Within ωB97M-V//ωB97X-D3(BJ), gaseous AsMe2(OiPr) (name: isopropoxydimethylarsine) (remark: the ion is at best metastable) is found to have a As 4p share of the extra electron's orbital in the relaxed anion of 68 %, a O 2p share of the extra electron's orbital in the relaxed anion of 18 %, a H 1s share of the extra electron's orbital in the relaxed anion of 6 %, a share of the extra electron's orbital in the relaxed anion that lies outside the free atoms' occupied shells of 5 % and a root-mean-square radius of the extra electron's orbital in the relaxed anion of 2.1 Å.